First-principles data

Formula, Space group, Case, Theory, Remark, Result
solid Ti(C4H10Se)2Cl4 (C4H10Se has SMILES CC[Se]CC), -, "molecular solid crystallizing in P21/c, primitive cell containing 4 formula units", r2SCAN+rVV10//rev-vdW-DF2, the same calculation in rev-vdW-DF2 missed its lab check on differences between like compounds, "energy of sublimation in the static-lattice approximation 135.1 kJ/mol; enthalpy of sublimation at 298 K, estimated as the static sublimation energy minus 2RT 130.2 kJ/mol"
HfZrO4, Pc, "Pt on Hf's site, net spin 0 μB at charge 0 and 1 μB at charge -1", r2SCAN meta-GGA, -, total mass-weighted distortion ΔQ (0/-1) 3.97 amu^½ Å; maximum ionic displacement between the 0 and -1 charge states 0.45 Å
gas-phase reaction InMe2(acac) → InMe2 + acac, -, acac: acetylacetonato, a collision-limit estimate on ωB97M-V//PBE0-D3(BJ), not checked against measurements, "log10(k∞,max/s⁻¹) at 200 °C -23.6; log10(k∞,max/s⁻¹) at 300 °C -15.9; log10(k∞,max/s⁻¹) at 400 °C -10.5"
F-covered Ta(110) (0.8 F atoms per nm² on the terrace), -, "etch step *TaOF2 + *F → TaOF3(g) (the Ta is an adatom, and takes F from the terrace), 1.23 nm² supercell", transition-state theory on r2SCAN+rVV10, not checked against measurements; a higher saddle may lie on the way; its electronic state is in doubt; the products lie above the transition state, log10 of the first-order rate constant k (s⁻¹) for crossing the barrier at 25 °C 0.8; log10 of the first-order rate constant k (s⁻¹) for crossing the barrier at 250 °C 5.8; log10 of the first-order rate constant k (s⁻¹) for crossing the barrier at 600 °C 8.5
amorphous InGaZnO4, -, "14 non-hydroxyl O atoms (those within 4 Å of the defect) at interstitial H (charge -1; as a hydroxyl; nearest metals Zn at 2.4 Å, Ga at 2.5 Å, Ga at 2.5 Å, In at 2.7 Å and Zn at 3.2 Å)", r2SCAN meta-GGA, "not checked against measurements; a learned potential made the glass; metals trap two of the electrons, and in HSE06 such forms are almost never as stable as charge +1; includes a lasting rearrangement of the glass; without the cell's charged background, about 0.2 eV higher per unit of positive charge", average initial-state O 1s core-level binding energy shift relative to the same atoms in the defect-free structure 0.02 eV
protonolysis reaction HfF₄(g) + HI(g) → HfF₃I(g) + HF(g), -, -, transition-state theory with Eckart tunneling on ωB97M-V//ωB97X-D3(BJ), this method missed its lab check on rates, log10 k_HPL at 100 °C (k in cm³/molecule/s) -17.4; log10 k_HPL at 200 °C (k in cm³/molecule/s) -16.4; log10 k_HPL at 300 °C (k in cm³/molecule/s) -15.7; log10 k_HPL at 400 °C (k in cm³/molecule/s) -15.2
bare W(110) versus amorphous Si3N4 with 4.3 NH2 and 4.3 NH per nm², -, "initial uptake of Mo(CO)6 after the inhibitor butyltrihydroxysilane (100 Pa; a layer with a one-molecule gap in each cell wherever it stays), precursor at 10 Pa", transition-state theory on optB88-vdW//r2SCAN+rVV10 (no better than guessing on published processes), "r2SCAN+rVV10 missed its lab check on sticking probabilities; first steps on ideal surfaces, not a film's selectivity; one patch of a glass that a learned potential made; the limits are for a further step that takes 1 s or no time; the slab has a lower form; this approach missed its lab check on selectivity; uptake on Si3N4 may be too high; uptake on W(110) is rough", "lower limit of log_10[R_uptake(W(110))/R_uptake(Si₃N₄)] at 150 °C -22.6; lower limit of log_10[R_uptake(W(110))/R_uptake(Si₃N₄)] at 250 °C -18.6; lower limit of log_10[R_uptake(W(110))/R_uptake(Si₃N₄)] at 350 °C -15.9; upper bound of log_10(r_W(110)/r_Si₃N₄), r = uptake rate, at 150 °C -20.0; upper bound of log_10(r_W(110)/r_Si₃N₄), r = uptake rate, at 250 °C -16.5; upper bound of log_10(r_W(110)/r_Si₃N₄), r = uptake rate, at 350 °C -14.1"
amorphous Al₂O₃ with 7.2 OH/nm², -, "Hf(NO3)4 adsorbed, 1.11 nm² supercell, gas pressure 10 Pa", transition-state theory on ωB97M-V//r2SCAN+rVV10, not checked against measurements; includes a surface proton's move; one patch of a glass that a learned potential made; the slab has a lower form, "base-10 logarithm of the equilibrium fractional coverage of the intact adsorbate at 250 °C, without reactions 0.0"
cubic palladium, Fm-3m, "ISF lying in the (111) plane, normal strain of +3% across the plane (positive = tensile), σ⊥ held at the resulting value and its work included", r2SCAN meta-GGA, not checked against measurements, planar fault energy 124 mJ/m²
reaction Mo(CH2CHCH2)Cp(CO)2* → MoCp(CO)2* + CH2CHCH2* on Mo(110) precovered with 1.7 (Cp) per nm², -, supercell area of 1.75 nm², r2SCAN+rVV10//rev-vdW-DF2, "the same calculation in rev-vdW-DF2 missed its lab check on clean surfaces' barriers; no saddle, as the path falls straight to the products", E_max of the proposed path vs. gas-phase reactant -5.66 eV
peroxide defect formed by hole self-trapping (charge state +2) in amorphous In-Ga-Zn-O (In:Ga:Zn = 1:1:4), -, "localized within a few Å of an O site at the valence band maximum, originally coordinated by two Zn (1.86, 1.89 Å) and one In (1.97 Å)", HSE06 (relaxed in HSE06), "a learned potential made the glass; not checked against measurements, and a related check on crystals missed; one site in one model", effective correlation energy U_eff -0.33 eV
electron-impact ion-pair formation from gas-phase CF₃NO giving rearranged CF₃N⁺ and O⁻, -, parent molecule: trifluoronitrosomethane, B2GP-PLYP-D3(BJ)//ωB97X-D3(BJ), not checked against measurements, thermochemical onset at 0 K 14.77 eV
M-phase (P21/c) HfO₂ (101) film with 8 layers of metal ions and vacuum on both sides, -, nothing adsorbed on either face, r2SCAN+rVV10, not checked against measurements, average cation Bader charge in cation layer 1 from the surface (averaged over both surfaces) 2.55 e; average cation Bader charge in cation layer 2 from the surface (averaged over both surfaces) 2.64 e; average cation Bader charge in cation layer 3 from the surface (averaged over both surfaces) 2.65 e; average cation Bader charge in cation layer 4 from the surface (averaged over both surfaces) 2.65 e
gaseous Ta(NtBu)Cl3, -, -, PBE0-D3(BJ), -, Ta-N bond length (central atom to ligand) 1.736 Å; Ta-Cl bond length (central atom to ligand) 2.286 Å; intrinsic atomic orbital (IAO) charge of the central Ta atom 1.26 e; atoms-in-molecules (AIM) charge of the central Ta atom 2.46 e
Ru(PF₂)(PF₃)₂* dissociation into Ru(PF₂)(PF₃)* and PF₃* on Ru(0001), -, -, optB88-vdW//rev-vdW-DF2, this method puts whole depositions too far uphill, "reaction energy E_rxn, non-interacting separate adsorbates -0.22 eV"
gaseous HN3, -, name: hydrazoic acid, binary-encounter-Bethe (BEB) theory on Hartree-Fock orbitals with an ωB97M-V threshold, not checked against measurements, "kiz (Maxwellian, Te = 2 eV) 7.4e-17 m³/s; kiz (Maxwellian, Te = 3 eV) 6.6e-16 m³/s; kiz (Maxwellian, Te = 5 eV) 4.7e-15 m³/s; kiz (Maxwellian, Te = 10 eV) 2.7e-14 m³/s"